| Formula | Symmetry | System | Functional | Result |
|---|---|---|---|---|
| β-MnO2 | P42/mnm | double counting: following, kelvin: 600 | PBEsol+DMFT at 600 K with no U on the anions | smaller of the magnetic-ion shares of the valence and conduction band edge states in DMFT, taken as 0 when no gap exists or a wide band sets it 56 % |
| B20 MnSi | P213 | double counting: fixed, kelvin: 300 | PBEsol+DMFT at 300 K with a fixed double counting | smaller of the magnetic-ion shares of the valence and conduction band edge states in DMFT, taken as 0 when no gap exists or a wide band sets it 0.0 % |
| Fe3Ga2Ir3 | I-42d | - | PBEsol+DMFT at 600 K with a fixed double counting | smaller of the magnetic-ion shares of the valence and conduction band edge states in DMFT, taken as 0 when no gap exists or a wide band sets it 0.0 %; DMFT lasting moment m averaged over the Fe sites 2.4 Bohr magnetons |
| rutile F2Fe | P42/mnm | double counting: following, kelvin: 600 | PBEsol+DMFT at 600 K | smaller of the magnetic-ion shares of the valence and conduction band edge states in DMFT, taken as 0 when no gap exists or a wide band sets it 0.0 % |